Calculated properties

## W2Mo3 in C2/m, +1.5% uniaxial strain along [100]
PBE results
density of states within about 0.2 eV of the Fermi level: 0.548 states/eV per atom

## zinc telluride (ZnTe) in No. 63, at the lattice parameters of MnTe
PBE results
remark: doubtful
density of states within about 0.4 eV of the Fermi level: 0.234 states/eV per atom